First-principles data

| Crystal | System | Functional | Remark | Result |
|---|---|---|---|---|
| SiH3SiHSiH3 on Si-terminated C54 TiSi2(111) with 8.8 preadsorbed Br atoms per nm² | 1.36 nm² cell | RPBE//rev-vdW-DF2 | the same calculation in rev-vdW-DF2 missed its lab check on clean surfaces; the surface itself rearranges; the layer rearranges into a higher form than its reference, and a lower one may exist; the layer has a lower arrangement that the search missed; the search may have missed a lower arrangement of the layer; may include a further rebuilding of the surface; the layer is metastable | formation energy (against SiH4(g) and H2(g)) 1.21 eV; change in adsorption energy from the clean surface (positive if weaker) 0.96 eV |
| CHCCH adsorbed on the Mo (321) facet | - | rev-vdW-DF2 | this method missed its lab check | formation energy (against CH4(g) and H2(g)) 2.02 eV |
| near-interfacial H_i defect in an a-HfO2/a-In2O3 stack | 5.4 Å into the amorphous HfO2 from interface 2, bonded to 1 O at charge +1, bonded to 2 Hf at charge -1, Fermi level at the VBM of amorphous In2O3, against H2 molecules | HISS | one site in one model; not checked against measurements | formation energy (charge +1) -3.80 eV; formation energy (charge 0) 2.55 eV; formation energy (charge -1) 4.16 eV |
| CH2C(C)CH2 adsorbed on the Ru (0001) facet | - | optB88-vdW//rev-vdW-DF2 | the same calculation in rev-vdW-DF2 missed its lab check | formation energy (against CH4(g) and H2(g)) 3.30 eV |
| N_O defect in amorphous InGaZnO4 with a low mass density of 5.24 g cm⁻³ | at an O site originally bonded to Zn at 2.00 Å, In at 2.04 Å, In at 2.05 Å, Fermi level at the conduction band minimum, against ½N2 and ½O2 | DFT (r2SCAN) | a learned potential made the glass; not checked against measurements, and a related check on crystals missed; a single hole may be bound too weakly; one site in one model | formation energy (charge 0) 4.42 eV |
| Al(Me-amd) adsorbed on Co(0001) | Me-amd: N,N'-dimethylacetamidinate | r2SCAN+rVV10//rev-vdW-DF2 | the same calculation in rev-vdW-DF2 missed its lab check | formation energy (against Al(s), CH4(g), NH3(g) and H2(g)) 2.53 eV |
| near-interfacial O_i defect in an a-SiO2/a-InGaZnO4 stack | 1.1 Å into the amorphous InGaZnO4 from interface 2, bonded to 3 In at charge +2, bonded to 1 Ga + 2 Zn at charge -2, Fermi level at the VBM of amorphous InGaZnO4, against O2 molecules | HISS | one site in one model; the defect moves or rebonds away from this site; not checked against measurements | formation energy (charge +1) -0.88 eV; formation energy (charge 0) 0.77 eV |
| PH on the Si-terminated (110) surface of Mo3Si | - | optB88-vdW//rev-vdW-DF2 | the same calculation in rev-vdW-DF2 missed its lab check | formation energy (against PH3(g) and H2(g)) -1.27 eV |
| BC adsorbate on Ni-terminated δ-Ni2Si(100) (lattice axes b < a < c) | - | r2SCAN+rVV10//rev-vdW-DF2 | the same calculation in rev-vdW-DF2 missed its lab check | formation energy (against BH3(g), CH4(g) and H2(g)) 1.52 eV |
| PF/β-Mo2N(001) (mixed Mo/N termination) | - | r2SCAN+rVV10//rev-vdW-DF2 | the same calculation in rev-vdW-DF2 missed its lab check; some starts fell apart, so it may be short-lived | formation energy (against HF(g), PH3(g) and H2(g)) -2.85 eV |
| near-interface interstitial H atom in the Al2O3-on-GaN(0001) stack | 5.1 Å into the amorphous Al2O3 from interface 1, the Ga face, (0001), of GaN against Al2O3, bonded to 1 O at charge +1, bonded to 1 Al at charge -1, Fermi level at the VBM of GaN, against H2 molecules | HISS | one site in one model; the H stays a proton, with its electrons on the stack's own atoms; not checked against measurements | formation energy (charge 0) 2.35 eV |
| CCN adsorbed on the Ir (211) facet | - | RPBE//rev-vdW-DF2 | the same calculation in rev-vdW-DF2 missed its lab check | formation energy (against CH4(g), NH3(g) and H2(g)) 4.38 eV |